When the reaction O-Zr(C5H5)(NMe2)2* + H2 → O-ZrH(C5H5)(NMe2)* + HNMe2 (co-reactant's ligand exchange; following O-H* + ZrCp(NMe2)3 → O-Zr(C5H5)(NMe2)2* + HNMe2; the grafted Zr is bonded to one O of the surface) on α-cristobalite SiO₂(101) with a single-silanol surface concentration of 4.9 × 10¹⁴ cm⁻² (1.63 nm² cell) is calculated with transition-state theory on RPBE//r²SCAN+rVV10 (remark: r2SCAN+rVV10 missed its lab check on barriers), the log10 of the rate of crossing the barrier in s⁻¹ (from the gas at 1 Torr, per free site, 100 °C) is -14.5, the log10 of the rate of crossing the barrier in s⁻¹ (from the gas at 1 Torr, per free site, 200 °C) is -10.5, the log10 of the rate of crossing the barrier in s⁻¹ (from the gas at 1 Torr, per free site, 300 °C) is -7.9 and the log10 of the rate of crossing the barrier in s⁻¹ (from the gas at 1 Torr, per free site, 400 °C) is -6.1.